Simulation summary

According to r2SCAN meta-GGA, hexagonal YAuAl (space group P-62m) has an unscreened Drude plasma frequency ħω_p of 3.58 eV, a minimum Drude plasma frequency over polarization directions of 2.93 eV, a lowest bulk plasmon energy of 13.41 eV, a LSPR quality factor −ε′/ε″ (λ = 633 nm) of 0.10, an opaque-surface solar absorptance α_sol of 45 % and a visible light transmittance of a 10 nm film of 26 %. According to r2SCAN meta-GGA, La6AgIn5 (space group Cmmm) has an unscreened Drude plasma frequency ħω_p of 2.22 eV, a lowest bulk plasmon energy of 11.34 eV, a LSPR quality factor −ε′/ε″ (λ = 633 nm) of 0.08, an opaque-surface solar absorptance α_sol of 41 %, a visible light transmittance of a 10 nm film of 23 % and a width of the energy range where the principal components of Re ε differ in sign of 0.00 eV.